Calculated properties

CsPrC2O6 (P-1, no. 2) | DFT-r2SCAN | elastic tensor component C24 9.0 GPa | elastic tensor component C25 3.0 GPa | elastic tensor component C26 -3.1 GPa | elastic tensor component C34 -1.2 GPa | elastic tensor component C35 1.1 GPa | elastic tensor component C36 -1.1 GPa
InAg2Ba2 (P4/mbm, no. 127) | DFT-r2SCAN | imaginary dielectric function ε2 (interband only) at 0.5 eV 62 | imaginary dielectric function ε2 (interband only) at 0.75 eV 29 | imaginary dielectric function ε2 (interband only) at 1 eV 24 | imaginary dielectric function ε2 (interband only) at 1.25 eV 16 | imaginary dielectric function ε2 (interband only) at 1.5 eV 14 | imaginary dielectric function ε2 (interband only) at 2 eV 9.7
In4As3P (P-43m, no. 215) | r2SCAN+rVV10 | elastic tensor component C11 88.1 GPa | elastic tensor component C12 49.9 GPa | elastic tensor component C44 40.1 GPa
Sr3SbAs (P21/c, no. 14) | r2SCAN+rVV10 | Sb 5s orbital occupancy per atom 1.8 | occupied Sb 5s band center relative to the valence band maximum -8.23 eV | Sb 5p orbital occupancy per atom 4.9 | occupied Sb 5p band center relative to the valence band maximum -1.35 eV | As 4s orbital occupancy per atom 1.8 | occupied As 4s band center relative to the valence band maximum -9.19 eV
C8H5NO8U (C2/c, no. 15) | r2SCAN+rVV10 | elastic tensor component C46 8.1 GPa
Tl2ZnCl4 (thallium tetrachlorozincate) (P21/m, no. 11) | r2SCAN+rVV10 | energy above the ground-state hull 0.0 meV atom⁻¹ | atomisation energy per atom 3.00 eV atom⁻¹ | volumetric mass density 5.28 g/cm³ | formation energy with SOC -1.281 eV atom⁻¹
PtNiFe2 (P4/mmm, no. 123) | DFT-r2SCAN | bulk modulus B 201 GPa
La2In2Si (Cmcm) | DFT-r2SCAN | logarithmic volume derivative of the magnetic moment -0.53 | bulk modulus (K) 62.8 GPa
NiMnSi2 (Cm, no. 8) | DFT-r2SCAN | plasma energy 0.67 eV | root-mean-square Fermi velocity 1.52 ×10⁵ m/s | electrical resistivity times electron MFP 201 ×10⁻¹⁶ Ω m² | minimum plasma frequency 0.34 eV | largest principal value of ωp 0.84 eV | resistivity × MFP along the best axis 135 ×10⁻¹⁶ Ω m²
Pd4Au3 (C2/m) | DFT-r2SCAN | plasma energy 5.13 eV | root-mean-square Fermi velocity 4.62 ×10⁵ m/s | electrical resistivity times electron MFP 9.98 ×10⁻¹⁶ Ω m² | minimum plasma frequency 4.45 eV | largest principal value of ωp 5.91 eV | resistivity × MFP along the best axis 6.97 ×10⁻¹⁶ Ω m²
Ti3Si (Pm-3m, no. 221) | DFT-r2SCAN | average atomic basin volume of titanium from Bader analysis 12.9 Å3 | average atomic basin volume of silicon from Bader analysis 23.5 Å3
K10O3Br4 (I4/mmm, no. 139) | r2SCAN+rVV10 | cell volume per atom 28.6 Å³ per atom
Rb3N2F9 (P321, no. 150) | r2SCAN+rVV10 | elastic tensor component C11 12.5 GPa | elastic tensor component C12 9.2 GPa | elastic tensor component C13 2.2 GPa | elastic tensor component C33 19.7 GPa | elastic tensor component C44 2.4 GPa | elastic tensor component C14 -0.2 GPa
Y2AlTe (Cmcm) | r2SCAN+rVV10 | imaginary dielectric function ε2 (interband only) at 3 eV 6.2 | imaginary dielectric function ε2 (interband only) at 5 eV 8.6
Ca3Al2N4 (Pnna) | r2SCAN shifted to the HSE06 gap | refractive index along the a axis at 589 nm 2.27 | refractive index along the b axis at 589 nm 2.25 | index of refraction along c at a wavelength of 589 nm 2.23
MgLaRbS3 (Cmcm, no. 63) | r2SCAN+rVV10 | hole effective mass along [100] 1.3 mₑ | c-axis hole mass mh,c 6.5 mₑ | b-axis hole mass mh,b 6.8 mₑ
Zr4AuGe (P4/mcc) | DFT-r2SCAN | cell volume per atom 20.7 Å³ per atom
In3Ag2La (Immm, no. 71) | DFT-r2SCAN | shortest Ag–Ag bond length 2.72 Å | shortest In–In bond length 2.74 Å | closest Ag–In contact distance 2.77 Å | closest La–Ag contact distance 3.35 Å
Au4Pd2Ca3 (C2/m, no. 12) | DFT-r2SCAN | unscreened free-carrier plasma energy ħω_p 4.49 eV | lowest of the three principal unscreened plasma energies 3.03 eV | lowest bulk plasmon energy 9.50 eV | plasmonic figure of merit −ε′/ε″ at 633 nm 0.37 | solar-weighted absorptance of an optically thick sample 39 % | daylight transmission at 10 nm thickness 39 %
Co3OF5 (Amm2) | r2SCAN+U | cell volume per atom 11.3 Å³ per atom
RbAgNpS3 (Cmcm) | r2SCAN+rVV10 | m*_DOS (electrons) 7.0 mₑ | effective density of states in the conduction band at 300 K 4.7e+20 cm⁻³ | spacing of the two lowest conduction bands in the spin channel of the CBM 0.00 eV | exchange splitting between the conduction band minima of the two spin channels 0.81 eV | mh 2.9 mₑ | hole DOS mass mdh 5.0 mₑ
YLaO2Br2 (P4mm, no. 99) | r2SCAN+rVV10 | in-plane (ab) hole effective mass 2.2 mₑ | c-axis hole mass mh,c 1.6 mₑ
FeAg2F8 (P-3m1, no. 164) | r2SCAN+U (remark: elastically unstable) | volumetric mass density 4.71 g/cm³
Ir3Ni2Ca (P6/mmm, no. 191) | DFT-r2SCAN | optical dielectric constant (real part, 633 nm) -8.5 | imaginary permittivity ε″ at 633 nm 28